SiH2F adsorbed on the Mo(111) surface / rev-vdW-DF2 / smallest bond length between F of the adsorbate and Mo of the surface: 2.38 angstrom / smallest bond length between Si of the adsorbate and Mo of the surface: 2.46 angstrom / smallest bond length between H of the adsorbate and Mo of the surface: 1.94 angstrom / F-Si bond length of the adsorbed species: 1.72 angstrom / Si-H bond length of the adsorbed species: 1.64 angstrom